Computed values

Ti2In2O7 [C2/m, monoclinic]
functional: DFT-HSE06
computed smallest direct gap: 4.88 eV
crystallographic density Dx: 4.84 g/cc
E_hull (compound itself excluded from the hull): 16 meV atom⁻¹

silicon monoselenide (SiSe) [Cmcm, orthorhombic]
functional: B3LYP
computed smallest direct gap: 1.41 eV
computed Eg^SOC: 1.41 eV
crystallographic density Dx: 2.10 g/cc
E_hull (compound itself excluded from the hull): 60 meV atom⁻¹

sodium orthotitanate (Na4TiO4) [P-1, triclinic]
functional: DFT-HSE06
computed smallest direct gap: 5.01 eV

V3Sr2O9 [Cc, monoclinic]
functional: r2SCAN+U
computed smallest direct gap: 1.59 eV

tetragonal silicon disulfide [I-42d, tetragonal]
functional: DFT-HSE06
computed smallest direct gap: 4.33 eV

GaAl2P3 [Imm2]
functional: DFT-HSE06
computed smallest direct gap: 2.60 eV
computed Eg^SOC: 2.25 eV
crystallographic density Dx: 2.93 g/cc
E_hull (compound itself excluded from the hull): 3 meV atom⁻¹

WO3 [P4/nmm]
functional: r2SCANh
computed smallest direct gap: 1.64 eV
crystallographic density Dx: 6.96 g/cc
E_hull (compound itself excluded from the hull): 11 meV atom⁻¹
measured: WO3 (P21/c): smallest direct gap 3.5 eV (direct optical gap, photoelectrochemical), density 7.16 g/cm³ (crystalline, approximate)

tetraindium tritelluride (In4Te3) [Pnnm, orthorhombic]
functional: HSEsol
computed smallest direct gap: 0.53 eV
crystallographic density Dx: 6.38 g/cc
E_hull (compound itself excluded from the hull): 11 meV atom⁻¹
measured: band gap 0.48 eV (In4Se3 type, orthorhombic, direct)

HfBa2O4 [I4/mmm, tetragonal]
functional: DFT-HSE06
computed smallest direct gap: 5.05 eV
computed Eg^SOC: 4.85 eV

InSe [I4/mmm]
functional: DFT-HSE06
computed smallest direct gap: 1.40 eV
measured: InSe (layered): smallest direct gap 1.42 eV (optical)

Ba4Bi2O [I4mm]
functional: DFT-HSE06
computed smallest direct gap: 1.11 eV

HfSnO4 [P-421m]
functional: DFT-HSE06
computed smallest direct gap: 4.46 eV
crystallographic density Dx: 8.11 g/cc